Within DFT (PBEsol), HgZnSTe (space group Cm) is found to have a formation energy per atom of -0.3 eV/atom. Within AM05, MnAu8Cu2 (space group C2/m) (remark: doubtful: it includes the strain energy of another functional's geometry) is found to have a formation energy per atom of 0.0 eV/atom. Within PET-MAD-S 1.6 (machine-learned potential), Ru2Rh3Pt4 (space group C2/m) is found to have a formation energy per atom of 0.0 eV/atom. La3In2Ge (space group P-3m1) was studied in AM05 (remark: doubtful: it includes the strain energy of another functional's geometry), where its formation energy per atom equals -0.6 eV/atom. SrCa2Pd2 (space group P4/mbm) was studied in hybrid DFT (HSE06) (remark: doubtful: it includes the strain energy of another functional's geometry), where its formation energy per atom equals -0.6 eV/atom. Within DFT (r2SCAN), fergusonite TbTaO4 is found to have a formation energy per atom of -3.5 eV/atom. MgCdHf2Ti2O10 (space group Cm) was studied in MACE-MPA-0 (machine-learned potential), where its formation energy per atom equals -3.1 eV/atom. Within DFT (r2SCAN), Pd2Se3 (space group Pbcn) is found to have a formation energy per atom of -0.3 eV/atom.